Simulation summary

Ba16Sn7GeO32 (space group C2/m) by r2SCANh -> volume 16.1 Å³ per atom
orthorhombic Pd₂In (space group Pnma, #62) by DFT-PBEsol -> volume 16.2 Å³ per atom